Compound & Symmetry & Case & Functional & Lowest optical phonon at the zone centre (negative if imaginary) [cm⁻¹] \\
\hline
cadmium diiodide & - & 2D sheet & r²SCAN & 30.01 \\
ordered Sn0.125Si0.375Ge0.5 & P-4m2, tetragonal & uniaxial [001] strain of -1.6% & GFN1-xTB (tight binding) & 39.09 \\